First-principles data

crystal & case & method & d_avg of the bonds involved in the stretching mode [Å] \\
\hline
hydroxylated α-cristobalite SiO2(101) (single silanols, 4.9 OH/nm²) & band of the Si-O stretch of OH bonded to Si (mixed with the bend of OH bonded to Si; motion of the slab's own bonds; 6 modes per cell) at the reacting site before the step O-H* + SiMe3(NC4H8) → O-SiMe2(NC4H8)* + CH4, 1.6 nm² supercell & rev-vdW-DF2 & 1.645 \\